Simulation summary

LiNbOsSn [F4̄3m] | SevenNet-l3i5+D3(BJ) (machine-learned potential) | longitudinal wave speed cL in a polycrystal: 5.713 km s⁻¹ | polycrystalline shear wave velocity: 2.110 km s⁻¹ | Debye characteristic temperature from elastic data: 283.9 K
NbRuAs [F4̄3m] | PET-MAD-S 1.6 (machine-learned potential) | longitudinal wave speed cL in a polycrystal: 5.505 km s⁻¹ | polycrystalline shear wave velocity: 2.729 km s⁻¹ | Debye characteristic temperature from elastic data: 350.5 K
InGaAlVAs₄ [Pm] | DFT-PBEsol | longitudinal wave speed cL in a polycrystal: 4.503 km s⁻¹ | polycrystalline shear wave velocity: 2.259 km s⁻¹ | Debye characteristic temperature from elastic data: 261.9 K
Ca2RuNi2 [Immm] | DFT-PBEsol | longitudinal wave speed cL in a polycrystal: 5.045 km s⁻¹ | polycrystalline shear wave velocity: 2.739 km s⁻¹ | Debye characteristic temperature from elastic data: 346.8 K
NbTa₂Mo₃ [Cmm2] | DFT-PBEsol | longitudinal wave speed cL in a polycrystal: 5.250 km s⁻¹ | polycrystalline shear wave velocity: 2.575 km s⁻¹ | Debye characteristic temperature from elastic data: 339.0 K
CdZnIn4O8 [F-43m] | PET-OMAD-S (machine-learned potential) | longitudinal wave speed cL in a polycrystal: 5.508 km s⁻¹ | polycrystalline shear wave velocity: 2.641 km s⁻¹ | Debye characteristic temperature from elastic data: 372.7 K
Ag8InSn3 [Imm2] | DFT-PBEsol | longitudinal wave speed cL in a polycrystal: 3.596 km s⁻¹ | polycrystalline shear wave velocity: 1.642 km s⁻¹ | Debye characteristic temperature from elastic data: 207.1 K
HfNbVN3 [Cm] | DFT-PBEsol | longitudinal wave speed cL in a polycrystal: 7.472 km s⁻¹ | polycrystalline shear wave velocity: 4.344 km s⁻¹ | Debye characteristic temperature from elastic data: 659.5 K